Task: estimate the HISS result for Ti6TaAlC4 in P-6m2.
Answer: atomic volume 12.5 Å3/atom

Q: What does r2SCAN give for Sr2BaCd in P4mm?
A: The atomic volume is 46.9 Å3/atom.